## Ba2ZnZrS5 in I4/mmm
r²SCAN results
density: 3.81 g/cm^3
energy above the lowest-energy combination of other phases: 187 meV/atom
E_coh: 4.66 eV per atom

## Cs4Er2InGaBr12 in P-1
r2SCAN+rVV10 results
density: 4.42 g/cm^3
energy above the lowest-energy combination of other phases: 42 meV/atom

## VGaSi2 in C2
r²SCAN results
density: 5.09 g/cm^3
energy above the lowest-energy combination of other phases: 165 meV/atom
E_coh: 4.40 eV per atom
density of states at the Fermi energy: 0.36 per eV per atom

## LaGa2P3 in Pmm2, no spin
r2SCAN+rVV10 results
density: 4.59 g/cm^3
E_coh: 4.37 eV per atom
density of states at the Fermi energy: 0.024 per eV per atom

## Mn4FeCo7Zn8 in P1
r²SCAN results
density: 7.92 g/cm^3
energy above the lowest-energy combination of other phases: 55 meV/atom
E_coh: 3.21 eV per atom
density of states at the Fermi energy: 0.45 per eV per atom

## Sb in Imma
r2SCAN+D4 results
density: 6.62 g/cm^3
energy above the lowest-energy combination of other phases: 9 meV/atom
density of states at the Fermi energy: 0.07 per eV per atom
measured: Sb (grey, R-3m): density 6.69 g/cm³

## Zr3MoN5 in P-1
r²SCAN results
density: 6.96 g/cm^3
energy above the lowest-energy combination of other phases: 28 meV/atom
E_coh: 6.69 eV per atom
density of states at the Fermi energy: 0.06 per eV per atom

## Cu2MoO5 in C2/m
r²SCAN results
density: 4.72 g/cm^3
energy above the lowest-energy combination of other phases: 31 meV/atom
E_coh: 4.85 eV per atom

## IrPtSnSiSb in P4/nmm
r2SCAN+rVV10 results
density: 11.00 g/cm^3
energy above the lowest-energy combination of other phases: 196 meV/atom
E_coh: 5.35 eV per atom
density of states at the Fermi energy: 0.31 per eV per atom

## ScSbN in Pmma
r2SCAN+rVV10 results
density: 5.57 g/cm^3
energy above the lowest-energy combination of other phases: 49 meV/atom
E_coh: 5.39 eV per atom
density of states at the Fermi energy: 0.07 per eV per atom

## Zn5Te3Se2 in P21
r2SCAN+rVV10 results
density: 5.60 g/cm^3
energy above the lowest-energy combination of other phases: 18 meV/atom
E_coh: 2.77 eV per atom

## Ca2MoCu in Immm
r²SCAN results
density: 3.69 g/cm^3
energy above the lowest-energy combination of other phases: 63 meV/atom
E_coh: 3.42 eV per atom
density of states at the Fermi energy: 0.65 per eV per atom

## La2YS5 in P-1, without spin polarization
r2SCAN+rVV10 results
density: 4.51 g/cm^3
E_coh: 5.87 eV per atom

## zinc pyrovanadate in P-1
r²SCAN results
density: 4.33 g/cm^3
energy above the lowest-energy combination of other phases: 52 meV/atom
E_coh: 5.12 eV per atom

## Li5NiO4 in Pmmn
r2SCAN+U results
density: 2.77 g/cm^3
energy above the lowest-energy combination of other phases: 44 meV/atom

## AuBO2 in P21/c, no spin
r2SCAN+rVV10 results
density: 7.64 g/cm^3
E_coh: 5.45 eV per atom

## Al5Sb4P in Pna2_1
r2SCAN+rVV10 results
density: 3.99 g/cm^3
energy above the lowest-energy combination of other phases: 25 meV/atom
E_coh: 3.66 eV per atom

## Ba2WS5 in P2_1/c
r²SCAN results
density: 4.07 g/cm^3
energy above the lowest-energy combination of other phases: 53 meV/atom
E_coh: 4.87 eV per atom

## Ta4N in P2_1/c
r²SCAN results
density: 15.73 g/cm^3
energy above the lowest-energy combination of other phases: 7 meV/atom
E_coh: 7.94 eV per atom
density of states at the Fermi energy: 0.40 per eV per atom

## wurtzstannite copper cadmium germanium sulfide
r²SCAN results
density: 4.62 g/cm^3
energy above the lowest-energy combination of other phases: -4 meV/atom
E_coh: 3.59 eV per atom
measured: density 4.595 g/cm³ (wurtz-stannite, 300 K, X-ray)

## FeIn2Se3S in P63/mmc
r2SCAN+rVV10 results
density: 5.73 g/cm^3
energy above the lowest-energy combination of other phases: 59 meV/atom
E_coh: 3.63 eV per atom
density of states at the Fermi energy: 0.25 per eV per atom

## Sr2ZnSiS5 in P21/c
r²SCAN results
density: 3.41 g/cm^3
E_coh: 4.31 eV per atom

## MgAl3O in P-3m1
r²SCAN results
density: 2.85 g/cm^3
energy above the lowest-energy combination of other phases: 128 meV/atom
E_coh: 4.13 eV per atom
density of states at the Fermi energy: 0.24 per eV per atom

## Pd2Bi in C2/m
r2SCAN+rVV10 results
density: 12.73 g/cm^3
E_coh: 4.03 eV per atom
density of states at the Fermi energy: 0.514 per eV per atom